Relaxed structures from a DFT study of interstitial Zn near the interface of amorphous SiO2 on amorphous InGaZnO4 (model 2)

They can include metastable forms and reference structures, such as a clean host or a free molecule. Learned potentials proposed many of the starting structures, and made any amorphous part.

A periodic cell (Ga20In20O150Si35Zn21, charge +2), relaxed in r2SCAN:
246
Lattice="11 0 0 0 11 0 0 0 26.7144" pbc="T T T"
O 6.962 1.496 0.146
In 0.007 8.978 0.075
O 3.444 9.059 0.104
Zn 8.96 1.128 0.226
In 8.395 5.856 0.228
O 7.18 4.013 0.571
Zn 10.671 3.5 0.66
O 6.725 7.057 0.762
O 9.733 10.472 0.888
O 6.777 9.642 1.015
Ga 2.525 10.518 1.091
O 9.696 7.705 1.201
Zn 2.665 7.568 1.267
Zn 6.029 0.446 1.456
O 3.955 6.225 1.653
O 4.205 0.006 1.817
O 9.468 2.355 1.76
Zn 2.305 2.522 1.783
O 1.414 9.156 1.8
O 0.971 4.044 2.035
O 1.566 0.821 2.104
O 9.08 5.276 2.134
In 8.484 9.175 2.272
Zn 10.532 0.706 2.431
Zn 10.681 6.514 2.398
In 7.849 3.392 2.593
In 5.709 6.63 2.596
O 3.564 3.326 2.898
O 1.481 6.815 2.895
O 6.527 1.831 3.186
In 2.836 5.226 3.185
O 7.481 7.591 3.457
Ga 4.512 10.203 3.479
O 8.931 10.791 3.486
O 6.726 5.014 3.634
Ga 1.599 8.556 3.652
O 3.502 8.692 3.683
O 6.328 10.15 3.765
In 0.048 3.605 3.855
Ga 8.47 5.92 3.891
Zn 4.764 2.344 4.013
O 0.134 1.614 4.211
Zn 1.88 0.806 4.315
O 9.098 4.018 4.402
O 4.429 6.231 4.394
O 10.072 6.681 4.41
O 3.824 0.587 4.495
Ga 7.314 0.619 4.455
O 0.887 9.989 4.61
Zn 10.054 0.069 5.139
O 1.547 4.63 5.061
Zn 6.873 8.637 5.126
Ga 5.697 5.112 5.342
O 1.773 7.749 5.528
Ga 3.696 7.68 5.453
O 8.608 1.342 5.603
O 4.536 3.607 5.554
O 5.007 8.982 5.943
Ga 2.747 3.596 6.138
O 6.641 6.709 6.099
O 8.311 9.559 6.07
O 6.167 0.953 6.185
O 2.311 1.787 6.248
In 0.224 6.324 6.156
In 9.019 3.234 6.438
O 7.007 4.2 6.409
In 4.302 0.041 6.511
Ga 1.067 9.47 6.467
O 10.96 10.964 6.915
O 3.983 6.618 7.002
O 9.524 5.297 7.079
O 2.677 9.862 7.247
Zn 7.869 0.376 7.285
Zn 6.147 2.656 7.284
Ga 7.717 5.779 7.321
Ga 0.866 1.471 7.421
O 10.885 3.024 7.415
O 10.857 8.298 7.428
Zn 5.551 7.721 7.487
Ga 9.033 8.822 7.568
O 2.803 4.092 7.894
O 8.041 2.242 8.124
O 1.065 6.07 8.181
O 8.187 7.385 8.342
Ga 2.975 5.936 8.362
O 4.421 0.616 8.56
Zn 0.063 4.458 8.736
O 8.368 10.112 8.766
Zn 3.341 2.483 8.863
O 5.408 3.047 9.011
O 5.413 8.741 9.028
O 1.664 1.418 9.079
O 7.203 5.215 9.064
Ga 0.666 7.803 9.224
In 3.529 9.709 9.163
O 2.581 7.725 9.516
Ga 8.606 2.683 9.81
O 4.19 5.747 9.793
Ga 8.72 6.157 9.809
Ga 5.668 4.629 9.93
O 0.513 9.565 10.016
Zn 9.831 10.552 10.006
O 9.969 1.488 10.146
O 9.499 4.366 10.152
O 10.33 7.056 10.224
In 7.019 8.927 10.3
In 5.273 1.332 10.428
Ga 0.696 1.974 10.519
O 3.678 2.625 10.838
O 1.038 3.807 10.808
O 3.498 10.601 11.039
O 7.367 2.153 11.101
Ga 3.721 7.079 11.107
O 7.895 7.109 11.176
O 6.102 10.621 11.297
O 8.733 9.727 11.509
Ga 2.738 3.908 11.646
In 1.576 10.118 11.726
O 5.937 4.733 11.76
O 5.328 7.867 11.838
Zn 10.582 4.666 11.927
O 0.914 1.104 12.107
O 2.994 5.683 12.207
In 9.672 7.944 12.239
O 2.728 8.266 12.246
In 7.648 0.391 12.429
Zn 6.979 3.396 12.685
In 4.415 9.649 12.734
O 10.793 6.301 12.846
In 6.714 6.414 12.773
Zn 1.482 7.051 13.136
O 0.328 9.064 13.286
O 2.609 3.423 13.422
O 6.231 1.839 13.48
O 8.106 4.745 13.595
O 10.383 3.502 13.665
O 8.197 7.571 13.842
O 2.475 10.481 13.784
O 8.989 0.699 13.867
In 0.973 2.107 13.9
In 3.495 5.096 14.224
O 5.637 10.473 14.163
O 5.296 6.249 14.396
Si 1.166 9.856 14.468
Si 9.215 4.124 14.638
Si 5.656 0.984 14.739
O 0.205 0.079 14.984
O 2.195 6.51 15.059
Si 9.564 10.961 15.146
O 4.202 1.54 15.212
Si 8.184 8.108 15.365
O 9.055 9.455 15.362
O 8.364 3.03 15.486
O 4.045 8.256 15.616
O 1.686 2.478 15.742
Si 5.326 7.266 15.691
O 6.612 8.202 15.772
O 1.451 8.921 15.752
O 9.879 5.041 15.852
O 6.64 1.13 16.037
Si 2.542 7.774 16.025
Si 3.222 2.437 16.102
O 3.936 4.011 16.118
O 9.23 0.752 16.51
Si 8.026 1.825 16.497
O 8.786 7.219 16.568
O 5.156 6.244 16.945
Si 9.377 5.859 17.165
Si 4.718 4.757 17.386
O 2.568 7.508 17.616
O 3.252 2.014 17.655
O 5.975 3.887 17.826
O 7.996 2.358 18.024
O 8.305 5.019 18.034
O 0.831 0.797 18.342
O 10.452 6.344 18.325
Si 7.425 3.764 18.533
O 3.721 4.835 18.638
Si 2.081 1.817 18.732
O 1.432 3.22 19.241
Si 2.699 7.939 19.16
O 9.971 9.719 19.256
O 3.09 9.482 19.419
Si 10.943 0.055 19.482
Si 10.984 6.598 19.816
O 1.277 7.539 19.83
O 2.932 1.129 19.932
O 3.783 7.067 19.967
Si 3.897 5.471 20.118
O 9.985 1.149 20.226
O 7.346 3.73 20.15
Si 2.63 10.643 20.464
Si 1.357 4.004 20.65
O 0.212 5.188 20.595
O 1.028 10.504 20.564
Si 9.405 9.087 20.656
O 5.335 5.246 20.762
O 10.038 7.545 20.905
O 7.807 9.078 20.947
O 2.733 4.783 21.007
Si 6.46 4.288 21.376
O 7.77 0.61 21.696
Si 9.393 0.706 21.67
O 1.082 2.889 21.786
O 9.889 10.116 21.847
O 3.233 10.543 21.93
Si 7.252 10.112 22.122
O 5.736 3.117 22.209
O 5.678 9.892 22.246
O 7.378 5.157 22.369
O 9.973 1.666 22.816
Zn 10.623 7.381 22.994
Si 4.42 10.588 22.997
Si 0.418 2.33 23.136
O 8.154 7.51 23.288
O 4.921 1.027 23.512
O 9.706 5.589 23.454
Si 5.266 2.589 23.647
Si 8.059 5.906 23.592
O 7.887 9.976 23.638
O 1.279 1.285 24.025
O 0.261 3.589 24.115
O 3.888 3.305 24.179
O 0.977 6.105 24.214
Si 8.602 8.707 24.313
O 3.819 9.816 24.265
O 10.233 8.619 24.441
Si 10.763 5.012 24.564
O 6.429 2.906 24.746
O 3.324 7.288 24.817
O 7.581 5.616 25.053
Si 2.124 6.384 25.396
Si 4.007 8.674 25.371
O 5.603 8.46 25.49
Si 1.133 1.268 25.661
Si 3.419 3.476 25.718
O 8.121 8.482 25.826
O 2.661 4.91 25.868
O 10.248 4.985 26.084
O 10.72 1.867 26.166
O 2.329 2.33 26.242
O 1.436 10.773 26.216
Si 6.346 2.953 26.382
O 1.315 7.184 26.534
Si 6.707 8.451 26.643
O 4.724 3.19 26.661

A periodic cell (Ga20In20O150Si35Zn21, charge +2), relaxed in r2SCAN:
246
Lattice="11 0 0 0 11 0 0 0 26.7144" pbc="T T T"
O 6.929 1.504 0.129
O 3.447 9.005 0.087
In 10.967 9.029 0.103
In 8.402 5.869 0.243
Zn 8.967 1.147 0.254
O 7.216 4.005 0.563
Zn 10.698 3.463 0.706
O 6.65 6.954 0.751
O 6.771 9.545 0.837
O 9.688 10.509 0.965
Zn 5.897 0.262 1.082
Ga 2.519 10.488 1.106
Zn 2.607 7.51 1.217
O 9.647 7.738 1.24
O 3.912 6.202 1.662
O 9.468 2.36 1.784
Zn 2.335 2.501 1.803
O 1.407 9.131 1.789
O 4.2 10.985 1.787
O 1.584 0.804 2.141
O 0.996 4.019 2.059
O 9.077 5.291 2.157
In 8.406 9.216 2.271
Zn 10.637 6.584 2.443
Zn 10.521 0.698 2.473
In 7.855 3.412 2.619
In 5.664 6.626 2.606
O 3.571 3.326 2.927
O 1.454 6.813 2.91
In 2.809 5.217 3.199
O 6.563 1.932 3.309
O 7.439 7.608 3.442
Ga 4.547 10.22 3.471
O 8.926 10.79 3.528
Ga 1.618 8.557 3.647
O 6.719 5.039 3.651
O 3.518 8.711 3.677
O 6.362 10.158 3.711
In 0.045 3.599 3.871
Ga 8.445 5.948 3.902
Zn 4.797 2.369 4.032
O 0.137 1.611 4.236
Zn 1.891 0.8 4.303
Ga 7.332 0.644 4.444
O 9.109 4.043 4.426
O 4.412 6.231 4.407
O 10.031 6.725 4.448
O 3.842 0.596 4.479
O 0.901 9.987 4.608
O 1.54 4.633 5.076
Zn 6.88 8.655 5.117
Zn 10.053 0.059 5.165
Ga 5.697 5.122 5.354
Ga 3.705 7.693 5.457
O 1.782 7.751 5.529
O 8.617 1.335 5.638
O 4.542 3.619 5.589
O 5.021 8.996 5.932
Ga 2.749 3.599 6.146
O 6.651 6.714 6.106
O 8.31 9.556 6.084
O 6.169 0.945 6.202
In 0.222 6.336 6.156
O 2.334 1.781 6.258
In 9.015 3.229 6.444
O 7.014 4.208 6.421
In 4.293 0.061 6.506
Ga 1.079 9.467 6.462
O 10.977 10.957 6.925
O 3.991 6.642 7.017
O 9.537 5.294 7.117
O 2.691 9.857 7.243
Zn 7.856 0.374 7.293
Zn 6.142 2.66 7.281
Ga 7.721 5.779 7.331
Ga 0.877 1.47 7.419
O 10.891 3.018 7.405
O 10.863 8.302 7.432
Zn 5.569 7.74 7.483
Ga 9.04 8.824 7.574
O 2.799 4.1 7.901
O 8.034 2.249 8.139
O 1.071 6.084 8.183
Ga 2.978 5.942 8.362
O 8.195 7.387 8.35
O 4.421 0.618 8.565
Zn 0.024 4.483 8.691
O 8.373 10.114 8.777
Zn 3.34 2.493 8.87
O 5.404 3.051 9.012
O 5.425 8.743 9.037
O 1.664 1.424 9.084
O 7.199 5.225 9.078
Ga 0.671 7.808 9.226
In 3.542 9.709 9.159
O 2.586 7.738 9.53
Ga 8.601 2.693 9.818
O 4.181 5.748 9.803
Ga 8.723 6.165 9.813
Ga 5.66 4.633 9.929
O 0.511 9.567 10.023
Zn 9.838 10.567 10.009
O 9.504 4.375 10.149
O 9.965 1.501 10.159
O 10.339 7.058 10.231
In 7.033 8.944 10.303
In 5.269 1.327 10.428
Ga 0.694 1.994 10.517
O 3.683 2.627 10.846
O 1.051 3.814 10.83
O 3.513 10.603 11.038
O 7.358 2.158 11.109
Ga 3.724 7.09 11.112
O 7.905 7.126 11.178
O 6.108 10.625 11.319
O 8.742 9.744 11.521
Ga 2.752 3.917 11.651
In 1.588 10.129 11.719
O 5.916 4.744 11.763
Zn 10.595 4.685 11.91
O 5.331 7.869 11.853
O 0.92 1.109 12.098
O 2.995 5.696 12.217
In 9.688 7.957 12.234
O 2.734 8.28 12.26
In 7.658 0.409 12.435
Zn 6.939 3.394 12.68
In 4.426 9.659 12.742
In 6.728 6.418 12.764
O 10.8 6.309 12.855
Zn 1.491 7.054 13.135
O 0.332 9.083 13.289
O 2.648 3.425 13.433
O 6.208 1.843 13.503
O 8.109 4.737 13.549
O 10.381 3.476 13.625
O 8.219 7.576 13.847
O 2.474 10.519 13.777
O 8.988 0.732 13.877
In 1 2.114 13.883
In 3.524 5.108 14.22
O 5.618 10.477 14.201
O 5.343 6.231 14.41
Si 1.171 9.881 14.461
Si 9.21 4.1 14.584
Si 5.643 0.991 14.767
O 0.207 0.095 14.996
O 2.229 6.526 15.065
Si 9.567 10.996 15.155
O 4.196 1.545 15.278
Si 8.229 8.118 15.365
O 9.049 9.494 15.364
O 8.339 3.045 15.465
O 4.097 8.271 15.565
O 1.672 2.498 15.74
Si 5.364 7.265 15.689
O 1.489 8.946 15.739
O 9.891 5.019 15.782
O 6.668 8.168 15.819
Si 2.593 7.808 15.994
O 6.635 1.144 16.061
Si 3.201 2.464 16.128
O 3.928 4.031 16.14
O 9.232 0.792 16.52
Si 8.018 1.855 16.499
O 8.917 7.254 16.548
O 5.152 6.264 16.955
Si 9.41 5.835 17.086
Si 4.689 4.79 17.408
O 2.657 7.579 17.591
O 3.188 2.092 17.699
O 5.931 3.926 17.905
O 8.276 5.074 17.95
O 7.987 2.421 18.021
O 10.556 6.174 18.238
O 0.761 0.9 18.399
Si 7.422 3.831 18.526
O 3.662 4.913 18.639
Si 2.022 1.902 18.778
Si 2.717 8.025 19.128
O 1.378 3.318 19.297
O 9.941 9.777 19.268
O 3.092 9.568 19.407
Si 10.907 0.107 19.531
Si 0.008 6.639 19.685
O 1.248 7.632 19.71
O 2.869 1.212 19.983
O 3.732 7.137 20.005
Si 3.879 5.54 20.116
O 7.416 3.869 20.151
O 9.951 1.155 20.339
Si 2.618 10.7 20.482
Si 9.392 9.084 20.646
O 1.019 10.531 20.573
Si 1.372 4.063 20.723
O 0.26 5.349 20.726
O 5.335 5.311 20.697
O 9.966 7.503 20.703
O 2.755 4.83 21.049
O 7.803 9.034 20.966
Si 6.497 4.433 21.355
Si 9.424 0.651 21.791
O 1.054 2.954 21.84
O 7.806 0.537 21.888
O 9.906 10.049 21.876
O 3.247 10.567 21.933
O 5.833 3.26 22.228
Si 7.263 10.014 22.19
O 7.344 5.442 22.297
O 5.678 9.869 22.265
Zn 10.612 6.604 22.482
O 10.049 1.616 22.916
Si 4.444 10.628 22.993
Si 0.502 2.281 23.201
O 4.979 1.09 23.398
O 9.626 4.989 23.405
O 8.912 7.319 23.386
Si 5.31 2.646 23.618
Si 8.176 5.81 23.606
O 7.867 9.667 23.658
O 1.373 1.211 24.039
O 3.911 3.322 24.143
O 0.785 6.078 24.159
O 0.506 3.503 24.252
O 3.889 9.919 24.318
Si 8.864 8.656 24.418
Si 10.739 4.833 24.606
O 6.453 2.925 24.743
O 3.14 7.389 24.668
O 10.338 9.059 24.816
O 7.576 5.623 25.026
Si 2.012 6.424 25.302
Si 3.956 8.664 25.323
O 5.53 8.284 25.412
Si 1.186 1.267 25.682
Si 3.415 3.531 25.674
O 2.641 4.968 25.734
O 8.091 8.171 25.753
O 10.206 4.898 26.105
O 10.755 1.842 26.181
O 2.357 2.374 26.239
O 1.504 10.798 26.258
Si 6.342 2.986 26.379
O 1.247 7.143 26.507
Si 6.666 8.283 26.538
O 4.726 3.279 26.626

A periodic cell (Ga20In20O150Si35Zn21, charge -1, net moment 1 μB), relaxed in r2SCAN:
246
Lattice="11 0 0 0 11 0 0 0 26.7144" pbc="T T T"
O 6.985 1.45 0.128
In 0.014 9.002 0.121
O 3.485 9.04 0.11
Zn 8.987 1.109 0.226
In 8.412 5.815 0.156
O 7.209 3.982 0.527
Zn 10.699 3.48 0.642
O 6.74 7.011 0.739
O 6.821 9.601 0.963
O 9.755 10.492 0.961
Ga 2.569 10.513 1.089
O 9.713 7.713 1.213
Zn 2.665 7.551 1.258
Zn 6.085 0.395 1.472
O 9.484 2.352 1.74
O 3.961 6.223 1.66
Zn 2.329 2.525 1.801
O 1.449 9.162 1.801
O 4.241 10.997 1.807
O 0.998 4.027 2.02
O 1.599 0.821 2.096
O 9.066 5.278 2.108
In 8.499 9.161 2.289
Zn 10.539 0.715 2.442
Zn 10.679 6.502 2.39
In 7.865 3.392 2.577
In 5.715 6.642 2.587
O 3.622 3.335 2.871
O 1.48 6.811 2.903
O 6.55 1.811 3.162
In 2.85 5.222 3.187
O 7.475 7.59 3.464
Ga 4.515 10.193 3.475
O 8.92 10.786 3.517
O 6.717 5.007 3.624
Ga 1.6 8.551 3.65
O 3.503 8.687 3.692
O 6.331 10.139 3.746
In 0.064 3.621 3.859
Ga 8.469 5.92 3.871
Zn 4.793 2.336 3.994
O 0.145 1.614 4.205
Zn 1.887 0.792 4.287
Ga 7.328 0.606 4.443
O 9.092 4.022 4.393
O 4.428 6.224 4.416
O 10.061 6.693 4.41
O 3.827 0.589 4.477
O 0.887 9.989 4.61
Zn 10.068 0.081 5.141
O 1.587 4.625 5.069
Zn 6.865 8.628 5.125
Ga 5.713 5.104 5.328
Ga 3.698 7.674 5.461
O 1.776 7.759 5.537
O 8.607 1.334 5.614
O 4.574 3.575 5.569
O 5.002 8.986 5.954
Ga 2.776 3.576 6.132
In 0.242 6.306 6.128
O 6.636 6.709 6.123
O 8.284 9.555 6.091
O 6.159 0.945 6.183
O 2.339 1.762 6.272
In 9.015 3.227 6.42
O 7.017 4.204 6.421
In 4.278 0.055 6.505
Ga 1.065 9.458 6.467
O 10.958 10.955 6.927
O 3.967 6.64 7.038
O 9.528 5.287 7.141
Zn 7.845 0.37 7.276
Zn 6.122 2.659 7.265
Ga 7.71 5.775 7.339
O 2.665 9.867 7.263
Ga 0.876 1.459 7.424
O 10.876 2.998 7.414
O 10.856 8.294 7.448
Zn 5.547 7.731 7.496
Ga 9.037 8.818 7.568
O 2.819 4.074 7.892
O 8.03 2.24 8.125
O 1.069 6.074 8.206
Ga 2.966 5.907 8.37
O 8.183 7.394 8.372
O 4.415 0.607 8.573
Zn 10.969 4.497 8.651
O 8.373 10.117 8.776
Zn 3.338 2.471 8.873
O 5.408 3.036 9.018
O 1.652 1.412 9.099
O 7.18 5.228 9.093
O 5.407 8.728 9.059
Ga 0.666 7.794 9.232
In 3.523 9.703 9.169
O 2.58 7.731 9.566
Ga 8.596 2.693 9.799
O 4.148 5.715 9.829
Ga 8.711 6.163 9.822
Ga 5.643 4.618 9.936
O 0.524 9.559 10.033
Zn 9.862 10.558 9.977
O 9.947 1.493 10.185
O 9.491 4.373 10.159
O 10.331 7.054 10.254
In 7.053 8.943 10.272
In 5.263 1.305 10.432
Ga 0.681 1.99 10.526
O 3.681 2.621 10.857
O 1.042 3.798 10.872
O 7.362 2.162 11.105
Ga 3.692 7.087 11.118
O 3.512 10.606 11.06
O 7.89 7.12 11.194
O 6.125 10.603 11.34
O 8.773 9.74 11.511
Ga 2.751 3.917 11.658
In 1.584 10.119 11.744
O 5.886 4.732 11.782
Zn 10.586 4.688 11.906
O 5.299 7.841 11.871
O 0.899 1.094 12.11
O 2.962 5.699 12.236
In 9.674 7.947 12.242
O 2.718 8.283 12.296
In 7.718 0.42 12.382
Zn 6.921 3.38 12.673
In 4.444 9.651 12.731
In 6.694 6.415 12.771
O 10.777 6.297 12.884
Zn 1.464 7.061 13.158
O 0.315 9.064 13.332
O 2.639 3.425 13.446
O 6.244 1.798 13.494
O 10.35 3.453 13.627
O 8.074 4.725 13.569
O 2.446 10.524 13.815
O 8.973 0.711 13.904
In 0.989 2.112 13.883
O 8.173 7.589 13.852
In 3.498 5.119 14.232
O 5.574 10.446 14.247
O 5.307 6.252 14.441
Si 1.154 9.871 14.497
Si 9.187 4.088 14.587
Si 5.645 0.97 14.756
O 0.184 0.078 15.037
O 2.192 6.518 15.097
O 4.201 1.573 15.214
Si 9.547 10.977 15.181
Si 8.184 8.11 15.376
O 9.017 9.48 15.4
O 8.326 3.032 15.482
O 1.669 2.489 15.743
Si 5.326 7.267 15.733
O 4.047 8.257 15.668
O 9.881 5.009 15.763
O 6.625 8.181 15.842
O 1.461 8.94 15.785
O 6.612 1.137 16.071
Si 3.207 2.453 16.101
O 3.918 4.023 16.149
Si 2.537 7.78 16.061
O 9.205 0.776 16.543
Si 7.997 1.845 16.514
O 8.855 7.216 16.534
O 5.136 6.252 16.993
Si 9.424 5.825 17.081
Si 4.683 4.769 17.424
O 3.232 1.996 17.647
O 2.551 7.513 17.651
O 5.946 3.916 17.883
O 7.969 2.401 18.038
O 8.301 5.044 17.953
O 10.595 6.187 18.154
O 0.804 0.793 18.355
Si 7.425 3.826 18.536
Si 2.066 1.804 18.729
O 3.659 4.843 18.653
O 1.411 3.195 19.231
Si 2.596 7.919 19.206
O 9.922 9.781 19.221
Si 10.896 0.079 19.496
O 3.015 9.46 19.472
Si 10.884 6.55 19.705
O 1.146 7.551 19.809
O 2.932 1.11 19.918
O 3.658 7.044 20.036
O 7.389 3.87 20.152
Si 3.817 5.449 20.151
O 9.936 1.153 20.264
O 9.712 7.438 20.432
O 0.146 5.151 20.502
Si 9.315 9 20.545
Si 2.594 10.649 20.493
Si 1.276 3.986 20.639
O 0.987 10.566 20.606
O 5.272 5.24 20.747
O 7.727 9.082 20.895
O 2.671 4.724 21.025
Si 6.499 4.429 21.387
Si 9.371 0.646 21.697
O 7.756 0.564 21.753
O 0.986 2.844 21.751
O 9.851 10.014 21.8
O 3.2 10.578 21.961
Si 7.219 10.052 22.125
O 5.867 3.206 22.229
O 5.635 9.884 22.223
O 7.331 5.442 22.302
O 9.989 1.556 22.865
Si 4.418 10.613 23.005
Si 0.431 2.271 23.15
O 8.738 7.46 23.332
Zn 0.642 9.364 23.305
O 4.946 1.071 23.427
O 9.641 5.064 23.409
Si 8.255 5.905 23.546
Si 5.33 2.626 23.624
O 7.838 9.825 23.614
O 1.281 1.147 23.982
O 3.953 3.339 24.151
O 0.46 3.483 24.186
O 0.969 6.005 24.27
Si 8.773 8.721 24.341
O 3.857 9.849 24.294
Si 10.79 4.906 24.516
O 6.488 2.87 24.736
O 10.296 9.186 24.718
O 3.284 7.305 24.8
O 7.592 5.727 24.969
Si 2.097 6.355 25.392
Si 4.021 8.651 25.37
O 5.617 8.419 25.463
Si 1.176 1.244 25.643
Si 3.459 3.482 25.695
O 8.157 8.384 25.787
O 2.754 4.924 25.892
O 10.244 4.895 26.05
O 10.756 1.811 26.152
O 2.367 2.32 26.162
O 1.516 10.766 26.207
Si 6.377 2.906 26.37
O 4.757 3.141 26.63
O 1.324 7.167 26.552
Si 6.745 8.393 26.602

A periodic cell (Ga20In20O150Si35Zn21, charge +2), relaxed in HSE06:
246
Lattice="11 0 0 0 11 0 0 0 26.7144" pbc="T T T"
In 0.041 9.026 0.145
O 3.586 9.047 0.053
Zn 8.974 1.102 0.188
O 6.936 1.303 0.151
O 7.093 3.81 0.527
Zn 10.632 3.511 0.7
O 6.835 6.853 0.687
O 6.855 9.378 0.969
Ga 2.76 10.433 0.992
O 9.768 10.532 1.005
Zn 5.954 0.062 1.137
O 1.833 1.071 1.099
Zn 2.724 7.552 1.219
O 9.931 7.835 1.428
O 9.373 2.347 1.716
O 4.065 6.287 1.707
O 1.557 9.316 1.816
O 4.272 10.948 1.935
O 9.015 5.227 1.981
O 0.873 4.276 2.065
Zn 2.079 2.553 2.232
Zn 10.872 6.326 2.171
In 8.571 9.165 2.282
Zn 10.302 0.799 2.561
In 7.805 3.362 2.59
In 5.841 6.638 2.556
O 1.602 6.917 2.878
O 3.472 3.384 3.115
In 2.937 5.346 3.237
O 7.581 7.577 3.446
O 6.549 1.958 3.454
O 0.665 1.823 3.578
O 6.782 5.047 3.639
Ga 1.662 8.628 3.642
Ga 4.581 10.25 3.634
O 8.924 10.789 3.558
Ga 8.562 5.897 3.726
O 3.535 8.768 3.823
In 0.069 3.836 3.943
O 6.389 10.165 3.869
Zn 4.766 2.385 4.125
O 10.271 6.273 4.288
O 9.091 3.836 4.361
O 4.497 6.28 4.434
Ga 7.343 0.673 4.547
O 0.885 10.026 4.635
O 3.852 0.605 4.662
Zn 1.855 0.804 4.724
Zn 6.944 8.588 5.143
O 1.591 4.716 5.157
Ga 5.763 5.144 5.342
Zn 9.899 10.646 5.296
Ga 3.727 7.711 5.499
O 1.77 7.789 5.552
O 8.74 1.245 5.705
O 4.582 3.658 5.683
O 5.101 8.97 6.002
O 8.578 9.274 5.955
Ga 2.777 3.678 6.203
In 0.265 6.337 6.194
O 6.635 6.71 6.158
O 6.268 0.95 6.303
O 2.195 1.914 6.303
In 9.016 3.237 6.436
O 7.061 4.211 6.397
Ga 1.147 9.446 6.524
In 4.478 10.945 6.632
O 0.066 10.968 6.899
O 9.544 5.323 7.015
O 3.935 6.679 7.058
Zn 6.123 2.746 7.31
Ga 7.759 5.784 7.325
O 2.758 9.855 7.283
Zn 7.935 0.515 7.44
Ga 0.816 1.508 7.52
O 10.823 3.035 7.496
O 10.915 8.308 7.489
Zn 5.555 7.687 7.56
Ga 9.075 8.783 7.624
O 2.795 4.128 7.966
O 8.027 2.351 8.171
O 1.052 6.081 8.244
Ga 2.955 5.977 8.423
O 8.201 7.369 8.362
O 4.41 0.631 8.626
O 8.418 10.143 8.691
Zn 0.081 4.465 8.81
Zn 3.314 2.504 8.925
O 5.378 3.084 9.042
O 5.412 8.797 9.044
O 1.644 1.433 9.142
O 7.183 5.235 9.059
In 3.516 9.722 9.242
Ga 0.643 7.819 9.292
O 2.548 7.751 9.586
O 4.197 5.816 9.824
Ga 8.679 6.176 9.845
Ga 8.602 2.721 9.863
Ga 5.651 4.672 9.942
O 0.461 9.579 10.073
Zn 9.765 10.549 10.063
O 9.947 1.495 10.158
O 9.475 4.398 10.183
O 10.274 7.096 10.255
In 5.283 1.389 10.46
In 6.871 8.893 10.464
Ga 0.664 1.966 10.584
O 1.014 3.8 10.829
O 3.672 2.635 10.887
O 7.35 2.154 11.121
O 3.427 10.562 11.109
Ga 3.669 7.082 11.181
O 7.825 7.094 11.205
O 6.037 10.666 11.321
O 8.628 9.715 11.509
Ga 2.706 3.899 11.695
O 5.916 4.747 11.762
In 1.512 10.109 11.78
O 5.279 7.906 11.882
Zn 10.55 4.66 11.965
O 0.878 1.1 12.161
O 2.979 5.664 12.246
In 9.606 7.949 12.264
O 2.671 8.249 12.322
In 7.562 0.386 12.481
Zn 6.928 3.397 12.696
O 10.738 6.317 12.839
In 6.661 6.396 12.819
In 4.298 9.649 12.839
Zn 1.415 7.044 13.215
O 0.247 9.077 13.3
O 6.175 1.849 13.487
O 2.532 3.435 13.458
O 10.318 3.44 13.617
O 8.067 4.728 13.581
O 8.106 7.611 13.823
O 2.388 10.472 13.833
O 8.914 0.636 13.891
In 0.929 2.1 13.956
O 5.572 10.506 14.173
In 3.423 5.08 14.293
O 5.228 6.241 14.408
Si 1.073 9.848 14.505
Si 9.177 4.09 14.605
Si 5.594 1.014 14.757
O 0.122 0.07 15.023
O 2.126 6.495 15.083
O 4.144 1.579 15.204
Si 9.483 10.935 15.191
Si 8.092 8.102 15.365
O 8.993 9.425 15.405
O 8.349 3.013 15.485
O 3.95 8.272 15.544
O 9.897 5.04 15.721
Si 5.233 7.291 15.682
O 6.518 8.227 15.749
O 1.649 2.482 15.778
O 1.352 8.886 15.759
O 6.575 1.163 16.043
Si 2.471 7.77 16.04
Si 3.18 2.436 16.154
O 3.872 4.016 16.172
O 9.14 0.736 16.537
Si 7.966 1.837 16.52
O 8.653 7.125 16.491
O 5.008 6.306 16.942
Si 9.437 5.848 17.05
Si 4.702 4.792 17.401
O 6.069 4.03 17.642
O 2.554 7.52 17.611
O 3.236 1.939 17.674
O 7.927 2.376 18.035
O 8.473 4.976 17.997
O 10.614 6.391 18.017
O 0.787 0.818 18.362
Si 7.447 3.843 18.474
O 3.809 4.773 18.714
Si 2.051 1.806 18.758
O 1.435 3.239 19.158
Si 2.619 7.943 19.168
O 9.862 9.831 19.178
O 3.022 9.487 19.4
Si 10.867 0.091 19.485
Si 10.877 6.65 19.6
O 1.177 7.582 19.775
O 2.873 1.117 19.978
O 3.698 7.057 19.957
O 7.246 3.916 20.055
O 9.908 1.18 20.235
Si 3.801 5.469 20.182
O 0.058 5.207 20.306
O 9.722 7.502 20.37
Si 1.187 4.07 20.526
Si 9.295 9.046 20.511
Si 2.553 10.618 20.469
O 0.951 10.505 20.556
O 7.708 9.053 20.88
O 2.553 4.828 20.965
O 5.162 5.242 20.961
Si 6.486 4.447 21.368
Si 9.29 0.682 21.645
O 0.779 3.002 21.64
O 7.68 0.545 21.728
O 9.794 10.071 21.763
O 3.179 10.409 21.921
Si 7.222 10.019 22.107
O 6.04 3.164 22.233
O 7.413 5.472 22.173
O 5.646 9.85 22.251
O 9.835 1.622 22.826
Si 4.396 10.586 22.942
Si 0.362 2.233 22.985
O 4.836 1.082 23.337
O 8.844 7.406 23.318
O 1.26 0.974 23.372
O 9.653 4.988 23.392
Si 8.299 5.87 23.446
Si 5.373 2.589 23.556
O 7.863 9.764 23.601
Zn 0.531 10.416 23.939
O 4.104 3.473 24.073
O 0.425 3.332 24.16
O 0.972 5.889 24.325
Si 8.84 8.679 24.284
O 3.907 9.815 24.277
Si 10.801 4.766 24.477
O 6.496 2.676 24.743
O 10.343 9.189 24.713
O 7.527 5.673 24.824
O 3.272 7.267 24.814
Si 4.083 8.589 25.292
Si 2.107 6.282 25.403
O 5.664 8.302 25.453
Si 3.465 3.434 25.556
O 2.367 2.26 25.678
O 8.258 8.301 25.76
O 2.802 4.875 25.918
O 1.366 10.628 25.899
O 10.197 4.802 26.012
Si 1.265 1.233 26.257
O 10.778 1.824 26.266
Si 6.281 2.729 26.345
Si 6.839 8.219 26.532
O 4.677 2.966 26.582
O 1.367 7.129 26.585
In 8.275 5.484 26.689
